| crystal | case | theory | remark | result |
|---|---|---|---|---|
| amorphous phase of In-Ga-Zn-O with 2:1:2 cation stoichiometry | O atom (bonded to 1 In, 1 Ga and 2 Zn; 3.93 Å from the defect) at interstitial H (charge +1; as a hydroxyl; nearest metals Zn at 2.5 Å, Ga at 2.5 Å, Zn at 2.5 Å, In at 2.7 Å and In at 2.7 Å) | DFT (r2SCAN) | such values missed their lab check; a learned potential made the glass; includes a lasting rearrangement of the glass | ¹⁷O QCC (C_Q) 3.08 MHz; asymmetry parameter of the nuclear quadrupole interaction 0.63 |
| amorphous phase of In-Ga-Zn-O with 3:2:1 cation stoichiometry | O atom (bonded to 2 Ga and 1 Zn; 3.67 Å from the defect) at interstitial H (charge +1; as a hydroxyl; nearest metals Ga at 2.4 Å, Zn at 2.5 Å, Ga at 2.8 Å, Zn at 2.9 Å and Ga at 3.1 Å) | HSE06 on r²SCAN geometries | such values missed their lab check; a learned potential made the glass | ¹⁷O QCC (C_Q) 5.65 MHz |
| gallium zinc oxide (amorphous, 5 Ga per 1 Zn) | O atom (bonded to 2 Ga and 1 Zn; 2.38 Å from the defect) at interstitial H (charge -1; as H on metal; nearest metals Ga at 1.6 Å, Ga at 1.6 Å, Ga at 2.9 Å, Ga at 3.0 Å and Ga at 3.3 Å) | LAK on r²SCAN geometries | such values missed their lab check; a learned potential made the glass; usually not the lowest form at this charge | ¹⁷O QCC (C_Q) 6.10 MHz |
| indium zinc oxide (amorphous, 1 In per 2 Zn) | O atom (bonded to 1 In and 3 Zn; 3.70 Å from the defect) at interstitial H (charge -1; as a hydroxyl; nearest metals Zn at 2.5 Å, Zn at 2.7 Å, In at 2.8 Å, Zn at 2.8 Å and In at 3.1 Å) | DFT (r2SCAN) | such values missed their lab check; a learned potential made the glass; it may ionize in a larger cell; metals trap two of the electrons, and in HSE06 such forms are almost never as stable as charge +1; includes a lasting rearrangement of the glass; the sign means little, as η is near 1 | ¹⁷O QCC (C_Q) -2.76 MHz; asymmetry parameter of the nuclear quadrupole interaction 0.95 |
| amorphous Ga-Zn oxide (Ga:Zn = 1:1) | O atom (bonded to 2 Ga and 1 Zn at 1.86 to 2.04 Å), defect-free, quenched sample 6 | r²SCAN with semicore states | such values missed their lab check; a learned potential made the glass | ¹⁷O QCC (C_Q) 4.54 MHz |
| amorphous phase of In-Ga-Zn-O with 2:1:3 cation stoichiometry | O atom (bonded to 2 In, 1 Ga and 1 Zn; 2.99 Å from the defect) at an O vacancy holding one H (charge +1; as H on metal; the missing O was bonded to 1 Ga and 2 Zn; nearest metals Ga at 1.8 Å, Zn at 1.9 Å, Zn at 2.1 Å, Zn at 2.9 Å and Ga at 3.3 Å) | DFT (r2SCAN) | such values missed their lab check; a learned potential made the glass | ¹⁷O QCC (C_Q) 3.54 MHz; asymmetry parameter of the nuclear quadrupole interaction 0.88 |
| indium gallium oxide (amorphous, 2 In per 1 Ga) | O atom (bonded to 2 In and 1 Ga; 2.59 Å from the defect) at an O vacancy holding one H (charge -1; as H on metal; the missing O was bonded to 1 In and 2 Ga; nearest metals In at 1.7 Å, Ga at 1.9 Å, Ga at 2.4 Å, In at 3.2 Å and Ga at 3.4 Å) | DFT (r2SCAN) | such values missed their lab check; a learned potential made the glass; it may ionize in a larger cell; metals trap two of the electrons, and in HSE06 such forms are almost never as stable as charge +1 | ¹⁷O QCC (C_Q) 5.11 MHz; asymmetry parameter of the nuclear quadrupole interaction 0.20 |
| indium gallium oxide (amorphous, 1 In per 2 Ga) | O atom (bonded to 3 Ga at 1.84 to 2.10 Å), non-defective cell, melt-quench realization 5 | LAK on r²SCAN geometries | such values missed their lab check; a learned potential made the glass | ¹⁷O QCC (C_Q) 4.98 MHz |
| amorphous phase of In-Ga-Zn-O with 3:1:1 cation stoichiometry | O atom (bonded to 3 In and 1 Ga; 3.95 Å from the defect) at an O vacancy with one H 2.9 Å away (charge -1; as H on metal; the missing O was bonded to 2 In, 1 Ga and 1 Zn; the metals nearest to the vacant site are Ga at 1.4 Å, In at 2.0 Å, In at 2.2 Å, Zn at 2.4 Å and Ga at 3.2 Å) | DFT (r2SCAN) | such values missed their lab check; a learned potential made the glass; the structure isn't a minimum in HSE06; it may ionize in a larger cell; metals trap two of the electrons, and in HSE06 such forms are almost never as stable as charge +1 | ¹⁷O QCC (C_Q) -1.67 MHz; asymmetry parameter of the nuclear quadrupole interaction 0.84 |
| amorphous Ga-Zn oxide (Ga:Zn = 2:1) | O atom (bonded to 2 Ga and 1 Zn; 2.49 Å from the defect) at interstitial H (charge -1; as H on metal; nearest metals Ga at 1.6 Å, Zn at 2.1 Å, Zn at 2.8 Å, Ga at 2.9 Å and Zn at 3.5 Å) | LAK on r²SCAN geometries | such values missed their lab check; a learned potential made the glass; usually not the lowest form at this charge; includes a lasting rearrangement of the glass | ¹⁷O QCC (C_Q) 4.96 MHz |
| amorphous phase of In-Ga-Zn-O with 10:1:1 cation stoichiometry | O atom (bonded to 4 In; 3.61 Å from the defect) at interstitial H (charge -1; as a hydroxyl; nearest metals In at 2.7 Å, In at 2.8 Å, In at 2.8 Å, In at 3.0 Å and In at 3.0 Å) | LAK on r²SCAN geometries | such values missed their lab check; a learned potential made the glass; metals trap two of the electrons, and in HSE06 such forms are almost never as stable as charge +1; includes a lasting rearrangement of the glass | ¹⁷O QCC (C_Q) -1.54 MHz |
| amorphous phase of In-Ga-Zn-O with 4:1:1 cation stoichiometry | O atom (bonded to 3 In; 3.76 Å from the defect) at an O vacancy with one H 2.6 Å away (charge -1; as H on metal; the missing O was bonded to 3 In and 1 Zn; the metals nearest to the vacant site are Ga at 1.7 Å, In at 1.7 Å, In at 2.5 Å, In at 2.9 Å and Zn at 3.2 Å) | HSE06 on r²SCAN geometries | such values missed their lab check; a learned potential made the glass; metals trap two of the electrons, and in HSE06 such forms are almost never as stable as charge +1 | ¹⁷O QCC (C_Q) 6.15 MHz |
| amorphous In-Ga-Zn oxide (In:Ga:Zn = 1:4:1) | O atom (bonded to 2 Ga and 1 Zn; 3.05 Å from the defect) at an O vacancy (charge +2; the missing O was bonded to 2 Ga and 1 Zn; nearest metals Ga at 2.1 Å, Ga at 2.4 Å, Ga at 2.8 Å, Ga at 3.0 Å and Zn at 3.2 Å) | DFT (r2SCAN) | such values missed their lab check; a learned potential made the glass | ¹⁷O QCC (C_Q) 5.84 MHz; asymmetry parameter of the nuclear quadrupole interaction 0.71 |
| indium zinc oxide (amorphous, 1 In per 5 Zn) | O atom (bonded to 1 In and 3 Zn; 3.79 Å from the defect) at interstitial H (charge -1; as a hydroxyl; nearest metals Zn at 2.5 Å, Zn at 2.5 Å, Zn at 2.5 Å, Zn at 2.6 Å and Zn at 3.1 Å) | DFT (r2SCAN) | such values missed their lab check; a learned potential made the glass; it may ionize in a larger cell; metals trap two of the electrons, and in HSE06 such forms are almost never as stable as charge +1 | ¹⁷O QCC (C_Q) -2.50 MHz; asymmetry parameter of the nuclear quadrupole interaction 0.21 |
| amorphous form of Ga2O3 | O atom (bonded to 2 Ga; to 3 Ga without the defect; 2.72 Å from the defect) at an O vacancy (charge 0; the missing O was bonded to 3 Ga; nearest metals Ga at 1.4 Å, Ga at 1.5 Å, Ga at 2.3 Å, Ga at 3.3 Å and Ga at 3.3 Å) | HSE06 on r²SCAN geometries | such values missed their lab check; a learned potential made the glass | ¹⁷O QCC (C_Q) 4.31 MHz |
| indium zinc oxide (amorphous, 5 In per 1 Zn) | O atom (bonded to 4 In; 2.58 Å from the defect) at an O vacancy with one H 2.8 Å away (charge -1; as H on metal; the missing O was bonded to 3 In; the metals nearest to the vacant site are In at 1.5 Å, In at 1.9 Å, In at 2.3 Å, In at 2.8 Å and In at 3.4 Å) | LAK on r²SCAN geometries | such values missed their lab check; a learned potential made the glass; metals trap two of the electrons, and in HSE06 such forms are almost never as stable as charge +1 | ¹⁷O QCC (C_Q) 2.96 MHz |